First-principles data

a Ga dangling bond (backed by three As) with added F near the interface of Al2O3 on In0.5Ga0.5As(110) (depth 0.8 Å in In0.5Ga0.5As, interface 2 = lower (110) In0.5Ga0.5As face meeting Al2O3) was studied in DFT (r2SCAN) (remark: one site in one model; the site was built around H, so may be tight; a lower structure may be missing; a nearby site is lower; a lower state of another sort isn't counted; not checked against measurements), where its binding energy (positive if bound) relative to interstitial F 8.0 Å into the In0.5Ga0.5As (Fermi level at the VBM of In0.5Ga0.5As) equals 1.33 eV, its binding energy (positive if bound) relative to interstitial F 8.0 Å into the In0.5Ga0.5As (Fermi level at mid-gap of In0.5Ga0.5As) equals 1.33 eV and its binding energy (positive if bound) relative to interstitial F 8.0 Å into the In0.5Ga0.5As (Fermi level at the CBM of In0.5Ga0.5As) equals 1.33 eV.